Q: What does a mean-field microkinetic model on r2SCAN+rVV10//rev-vdW-DF2 (worse than guessing on published processes) give for two-step (AB) thermal ALD of Mo on single-crystal Mo(110), A = Mo(CO)6, B = HCHO (doses: 10 Pa for 2 s then 100 Pa for 10 s, with 5 s purges) (remark: this model missed its lab check; the model has no sink for the precursor's carbon, so any that stays limits growth; saturation is unsure, as dense layers rebuild the surface; unlimited, CVD-like growth from an endless supply of gas, with solid C favoured; not yet steady)?
A: The net per-cycle Mo growth at 400 °C is 61 atoms/nm².

Task: estimate the optB86b-vdW on r2SCAN geometries result for Ta diffusion by exchange with a vacancy in WC (tungsten monocarbide) in P-6m2 (substitutional on the W site, paired with V_W) (remark: the same calculation in r2SCAN missed its lab check).
Answer: activation energy for diffusion with a frozen-in vacancy concentration 3.71 eV

Q: What does HSE06 on r2SCAN+rVV10 geometries give for monoclinic ZrO2, space group P21/c, with Mg on 3.12% and Nb on 6.25% of cation sites (zero external stress, random alloy modelled by one Zr29Nb2MgO64 SQS) (remark: not checked against measurements)?
A: The calculated Eg (counting any defect levels) is 4.57 eV.

Task: estimate the PBEsol on HSE06 geometries result for Ag on Zn's site next to In on Zn's site in wurtzite ZnO in P63mc (charge +1, spin 1/2, about C1 symmetry, nucleus: Zn with 4 O at 1.95 to 1.99 Å, 3.05 Å from the atom with the most spin).
Answer: Voronoi spin population of the atom 0.010 electrons